DFT results

rhombohedral SnAsS3 (R-3) by optB88-vdW -> elastic constant C33 28.04 GPa, elastic constant C44 11.81 GPa, highest zone-centre vibration of the computed cell 359.7 cm⁻¹, Poisson's ratio (Hill average) 0.365
orthorhombic yttrium cobalt germanide YCo2Ge2 (Fmmm) by HSE -> calculated band gap 0.00 eV
TiReSi (P-62m) by HSE -> density of states within about 0.2 eV of the Fermi level 0.181 states/eV per atom
orthorhombic ordered Sn0.5Si0.5HfO4 (Cmmm) by GGA-PBEsol -> lowest optical phonon at the zone centre (negative if imaginary) 73.03 cm⁻¹, mean electronic relative permittivity 4.555, long-wavelength refractive index (mean over directions) 2.134
CaMgAu2 (P4/mmm) by GGA-PBEsol -> elastic constant C13 56.93 GPa, elastic constant C33 115.8 GPa, elastic constant C44 33.74 GPa, Poisson's ratio (Hill average) 0.327, longitudinal speed of sound in a polycrystal 3.375 km/s, transverse speed of sound in a polycrystal 1.712 km/s
GaAl2BAs4 (R3m) by WC -> hole mass (harmonic mean over directions) 0.153 m_e
trigonal titanium hafnium tungsten carbide Ti2Hf3WC3 (P3m1) by GGA-PBEsol -> formation energy -0.56 eV/atom
rhombohedral ordered Cd0.2Zn0.8S0.2Se0.8 (R3m) by HSE -> calculated band gap 1.86 eV
monoclinic In2PbGeTe2 (Cm) by r2SCAN+rVV10 -> formation energy -0.20 eV/atom
hexagonal LaSF (P6_3/mmc) by HSE -> calculated band gap 2.88 eV; vs experimental value: LaSF (tetragonal, PbFCl type, P4/nmm): optical gap = 3.0 eV (diffuse reflectance)
cubic palladium indium fluoride PdIn2F6 (Fm-3m) by GGA-PBEsol (remark: without LO-TO splitting) -> highest zone-center phonon frequency 582 cm-1
orthorhombic C3Ge3Si2 (Pmm2) by GFN1-xTB (tight binding) -> volume 15.3 Å³/atom
monoclinic Ba6Bi2SbBr3 (C2/m) by SevenNet-0 (machine-learned potential) -> formation energy -1.51 eV/atom
Y2PtAg (P4/mmm) by PBEsol+SOC -> density of states within about 0.2 eV of the Fermi level 0.693 states/eV per atom, mean Fermi velocity 5.272 10⁵ m/s
tetragonal Ga4Al2P3As3 (P-4m2), +4.5% [100] uniaxial strain by GGA-PBEsol (remark: without LO-TO splitting) -> highest zone-center phonon frequency 416 cm-1
tetragonal intermetallic Zr2NiAu (P4mm) by GGA-PBEsol -> elastic constant C13 115.7 GPa, elastic constant C33 198.8 GPa, elastic constant C44 65.36 GPa, Drude plasma energy (mean over directions) 4.141 eV, Drude plasma energy (in the basal plane) 4.169 eV, Drude plasma energy (along c) 4.083 eV
L10 IrMn by DFT-LDA -> net magnetic moment 0.00 μB/atom
tetragonal Al2NP (P-4m2) by GGA-PBEsol -> transverse speed of sound in a polycrystal 4.713 km/s, elastic Debye temperature 639.6 K
tetragonal intermetallic NdPdGa6 (P4/mmm) by SevenNet-l3i5 (machine-learned potential) -> formation energy -0.49 eV/atom
monoclinic scandium oxide ScO2 (C2/m), -1.5% [100] uniaxial strain by HSE -> volume 10.4 Å³/atom
rhombohedral ordered Sc0.25Ga0.25Al0.5N (R3m) by PET-OMAD-S+D3(BJ) (machine-learned potential) -> formation energy -1.33 eV/atom
monoclinic RbAuClF2 (C2/m) by PET-MAD-S 1.6 (machine-learned potential) (remark: doubtful: it relaxed to a cell whose proportions differ from the given one's by over 8%) -> bulk modulus 15 GPa
tetragonal intermetallic SrRhNiGa2 (I-4m2) by rVV10 -> volume 19.4 Å³/atom
tetragonal intermetallic Ti3MoCuNi (I4/mmm), +2% equibiaxial strain in (110) by AM05 -> density of states within about 0.4 eV of the Fermi level 1.156 states/eV per atom
monoclinic Ga2AlSbAs2 (Cm) by PET-OMat-S (machine-learned potential) -> shear modulus (Hill average) 35.12 GPa, Young's modulus (Hill average) 87.04 GPa, Poisson's ratio (Hill average) 0.239, Vickers hardness (empirical estimate) 5.303 GPa, longitudinal speed of sound in a polycrystal 4.660 km/s, transverse speed of sound in a polycrystal 2.728 km/s
monoclinic HfSSe (P2_1/m) by DSH -> calculated band gap 1.58 eV
Rb2AuCl (P4/mmm) by WC (remark: without LO-TO splitting) -> highest zone-center phonon frequency 114 cm-1
L10 NiFe (P4/mmm), +1% biaxial strain in the (110) plane by r²SCAN -> density of states within about 0.2 eV of the Fermi level 0.622 states/eV per atom, mean Fermi velocity 4.972 10⁵ m/s, spin polarisation near the Fermi level -52.22 %, largest spin moment on one atom 2.964 μB; vs experimental value: unstrained Fe0.5Ni0.5 (alloy, Fm-3m): ordered moment = 2.54 μB (single crystal, for Fe, 300 K, disordered, neutron scattering)
hexagonal intermetallic ZrAuZn (P6_3/mmc) by DFT-LDA -> density of states within about 0.2 eV of the Fermi level 0.441 states/eV per atom
LiHfRhPb (F-43m) by BLYP -> lowest optical phonon at the zone centre (negative if imaginary) 112.4 cm⁻¹, birefringence (extraordinary less ordinary index) 0.000
trigonal TiSSe (P-3m1) by rVV10 -> formation energy -1.27 eV/atom
CsRbNiO2 (Cmcm) by r2SCAN50 -> largest spin moment on one atom 1.685 μB, energy of mixing from Cs2NiO2 and Rb2NiO2 in the I4/mmm structure 9.390 meV/atom